Task: estimate the r²SCAN+U+rVV10 result for V2O5 (vanadium oxide) (space group P4/n, tetragonal).
Answer: shear modulus 38 GPa and Young's modulus 86 GPa

Task: estimate the r2SCAN result for Y2MoO6 (space group C2/c).
Answer: magnetic moment 0.00 μB per atom

Q: What does r2SCAN give for the Ba-Mg-Sn compound Ba3Mg2Sn3 (space group Cmcm, orthorhombic)?
A: The density is 4.85 g/cm³, the energy above competing phases is 10 meV/atom, the cohesive energy is 3.14 eV/atom and the states at Fermi level is 0.14 per eV per atom.

Q: What does r2SCAN give for the (012) facet of Y2AlN3 (yttrium aluminum nitride) (space group Pnma, orthorhombic)?
A: The surface energy is 1.45 J/m².

Task: estimate the r2SCAN result for C4Hf4NNb (space group I4/m, tetragonal).
Answer: formation energy -1.17 eV per atom

Task: estimate the r2SCAN result for Sc3ZrN4 (scandium zirconium nitride) (space group Pm-3m, cubic).
Answer: volume 11.5 Å³ per atom

Task: estimate the r²SCAN+rVV10 result for ordered Cd0.75Zn0.25Te (space group P-43m, cubic).
Answer: magnetic moment 0.00 μB per atom

Q: What does r2SCAN give for Ba15GdMgSc15O40 (space group P1) (remark: the magnetic order is undecided)?
A: The magnetic moment is 0.10 μB per atom.

Task: estimate the r²SCAN+rVV10 result for BrS2ScSn (space group Pnma, orthorhombic).
Answer: formation energy -1.49 eV per atom

Task: estimate the r2SCAN result for the Er-Ru-Rh-Pt compound Er16Ru3Rh3Pt42 (space group R3m, rhombohedral) (remark: 4f moments left out; the magnetic order is undecided).
Answer: magnetic moment 0.04 μB per atom

Q: What does HSE06 give for AcLaO4 (space group C2/m, monoclinic)?
A: The calculated least direct gap is 5.33 eV.

Q: What does r2SCAN give for the (110) facet of Y3Ni2RhSb3 (yttrium nickel rhodium antimonide) (space group I-4m2, tetragonal) (no spin)?
A: The work function is 3.77 eV.